Computed values

MgHgTe2 (R3m) was studied in AMSET without the carriers' screening of phonons (r2SCAN's bands fitted to HSE06's, with spin-orbit coupling), where its fraction of electron scattering due to polar phonons in the pure crystal at 300 K equals 98 %, its n-type power factor anisotropy at 300 K (AMSET, best-axis peak over worst-axis value at the same doping) equals 1.8, its maximum n-type power factor along the best axis at 300 K (AMSET) equals 3.1 μW/(cm K²), its σ (AMSET, ne = 10¹⁹ cm⁻³, T = 300 K) equals 542 S/cm and its μe (n = 10¹⁹ cm⁻³, 300 K, AMSET) equals 339 cm² V⁻¹ s⁻¹.
Within AMSET without the carriers' screening of phonons (r2SCAN's bands fitted to HSE06's, with spin-orbit coupling), SnGeTe2 (R3m) (temperature: 300, bands: hse06, carriers: electrons, doping: 19) is found to have a fraction of electron scattering due to polar phonons in the pure crystal at 300 K of 83 %, a 1/τ_POP (electrons, pure crystal, 300 K) of 18.5 per ps and a S (AMSET, ne = 10¹⁹ cm⁻³, T = 300 K) of -209 uV/K.
Within AMSET without the carriers' screening of phonons (r2SCAN's bands fitted to HSE06's, with spin-orbit coupling), LaCo4Sn3Sb9 (R3) is found to have a fraction of electron scattering due to polar phonons in the pure crystal at 300 K of 96 %, an n-type power factor anisotropy at 300 K (AMSET, best-axis peak over worst-axis value at the same doping) of 1.0, a maximum n-type power factor along the best axis at 300 K (AMSET) of 85.9 μW/(cm K²), a σ (AMSET, ne = 10¹⁹ cm⁻³, T = 300 K) of 273 S/cm and a μe (n = 10¹⁹ cm⁻³, 300 K, AMSET) of 170 cm² V⁻¹ s⁻¹.
Within AMSET (r2SCAN's bands fitted to HSE06's, with spin-orbit coupling), cubic BaSnO3 (Pm-3m) is found to have a fraction of electron scattering due to polar phonons in the pure crystal at 300 K of 97 %, an n-type power factor anisotropy at 300 K (AMSET, best-axis peak over worst-axis value at the same doping) of 1.0, a maximum n-type power factor along the best axis at 300 K (AMSET) of 2.9 μW/(cm K²), a σ (AMSET, ne = 10¹⁹ cm⁻³, T = 300 K) of 326 S/cm and a μe (n = 10¹⁹ cm⁻³, 300 K, AMSET) of 203 cm² V⁻¹ s⁻¹.
Ag2ZnGeTe4 (Pc) was studied in AMSET without the carriers' screening of phonons (r2SCAN's bands fitted to HSE06's, with spin-orbit coupling), where its fraction of electron scattering due to polar phonons in the pure crystal at 300 K equals 84 %, its n-type power factor anisotropy at 300 K (AMSET, best-axis peak over worst-axis value at the same doping) equals 1.9, its maximum n-type power factor along the best axis at 300 K (AMSET) equals 15.8 μW/(cm K²), its σ (AMSET, ne = 10¹⁹ cm⁻³, T = 300 K) equals 271 S/cm and its μe (n = 10¹⁹ cm⁻³, 300 K, AMSET) equals 169 cm² V⁻¹ s⁻¹.
Within AMSET without the carriers' screening of phonons (r2SCAN's bands fitted to HSE06's, with spin-orbit coupling), Bi2TeS2 (R3m) is found to have a fraction of electron scattering due to polar phonons in the pure crystal at 300 K of 92 %, an n-type power factor anisotropy at 300 K (AMSET, best-axis peak over worst-axis value at the same doping) of 6.4, a maximum n-type power factor along the best axis at 300 K (AMSET) of 3.8 μW/(cm K²), a σ (AMSET, ne = 10¹⁹ cm⁻³, T = 300 K) of 176 S/cm and a μe (n = 10¹⁹ cm⁻³, 300 K, AMSET) of 110 cm² V⁻¹ s⁻¹.
KGeSb (Pnma) was studied in AMSET without the carriers' screening of phonons (r2SCAN's bands fitted to HSE06's, with spin-orbit coupling), where its fraction of electron scattering due to polar phonons in the pure crystal at 300 K equals 82 %, its n-type power factor anisotropy at 300 K (AMSET, best-axis peak over worst-axis value at the same doping) equals 1000, its maximum n-type power factor along the best axis at 300 K (AMSET) equals 92.3 μW/(cm K²), its σ (AMSET, ne = 10¹⁹ cm⁻³, T = 300 K) equals 64 S/cm and its μe (n = 10¹⁹ cm⁻³, 300 K, AMSET) equals 40 cm² V⁻¹ s⁻¹.
LuInS2 (R-3m) (temperature: 300, bands: hse06, carriers: electrons, doping: 19) was studied in AMSET without the carriers' screening of phonons (r2SCAN's bands fitted to HSE06's, with spin-orbit coupling), where its fraction of electron scattering due to polar phonons in the pure crystal at 300 K equals 79 %, its 1/τ_POP (electrons, pure crystal, 300 K) equals 187.7 per ps and its S (AMSET, ne = 10¹⁹ cm⁻³, T = 300 K) equals -339 uV/K.
Within DFT (r2SCAN), BSb (F-43m) (temperature: 300, carriers: electrons, doping: 19) is found to have a fraction of electron scattering due to polar phonons in the pure crystal at 300 K of 17 %, a 1/τ_POP (electrons, pure crystal, 300 K) of 0.8 per ps, an electron deformation potential of 4.3 eV, a high-frequency dielectric constant used as input to AMSET of 10.8, a static permittivity entered in the AMSET transport calculation of 11.4 and a ħω_po of 76 meV.
Within DFT (r2SCAN), GeSi15C16 (P-42m) (temperature: 300, carriers: electrons, doping: 19) is found to have a fraction of electron scattering due to polar phonons in the pure crystal at 300 K of 84 %, a 1/τ_POP (electrons, pure crystal, 300 K) of 1.2 per ps, a high-frequency dielectric constant used as input to AMSET of 6.6, a static permittivity entered in the AMSET transport calculation of 9.9, a ħω_po of 119 meV and a longitudinal modulus used as AMSET input of 492 GPa.
Within AMSET without the carriers' screening of phonons (r2SCAN's bands fitted to HSE06's, with spin-orbit coupling), In2S3 (R-3c) is found to have a fraction of electron scattering due to polar phonons in the pure crystal at 300 K of 98 %, an n-type power factor anisotropy at 300 K (AMSET, best-axis peak over worst-axis value at the same doping) of 1.0, a maximum n-type power factor along the best axis at 300 K (AMSET) of 2.2 μW/(cm K²), a σ (AMSET, ne = 10¹⁹ cm⁻³, T = 300 K) of 420 S/cm and a μe (n = 10¹⁹ cm⁻³, 300 K, AMSET) of 262 cm² V⁻¹ s⁻¹.